r2SCAN predicts that Cd2GeSiAsP3 in P1, No. 1 has a static permittivity ε_s in the screened Coulomb potential of a point charge of 13.2.
r2SCAN+rVV10 predicts that MgCa2Te3 in C2/m, No. 12 has a static permittivity ε_s in the screened Coulomb potential of a point charge of 14.4.
r2SCAN+rVV10 gives Bi3SbTe6 in P2_1/m, No. 11 a static permittivity ε_s in the screened Coulomb potential of a point charge of 55.1.
r2SCAN predicts that BeZn6HgTe8 in P-42m, No. 111 has a static permittivity ε_s in the screened Coulomb potential of a point charge of 11.4.
r2SCAN predicts that ZnSb2O4 in P42/mbc has a static permittivity ε_s in the screened Coulomb potential of a point charge of 10.8.
r2SCAN gives Zr23O4N28 in C2/m, No. 12 a static permittivity ε_s in the screened Coulomb potential of a point charge of 56.2.
r2SCAN+rVV10 predicts that MgYCaLiS4 in P2/m, No. 10 has a static permittivity ε_s in the screened Coulomb potential of a point charge of 14.7.
r2SCAN+rVV10 gives Be4HgMg3Te8 in P-4, No. 81 a static permittivity ε_s in the screened Coulomb potential of a point charge of 9.5.
r2SCAN gives MgCa2TeSe2 in Immm, No. 71 a static permittivity ε_s in the screened Coulomb potential of a point charge of 16.0.
r2SCAN gives WTmN3 in C2/c, No. 15 a static permittivity ε_s in the screened Coulomb potential of a point charge of 14.4.
r2SCAN+rVV10 predicts that GaMgLiTe3 in I-42d, No. 122 has a static permittivity ε_s in the screened Coulomb potential of a point charge of 8.3.
r2SCAN gives MgCa4Te2Se3 in Imm2, No. 44 a static permittivity ε_s in the screened Coulomb potential of a point charge of 14.1.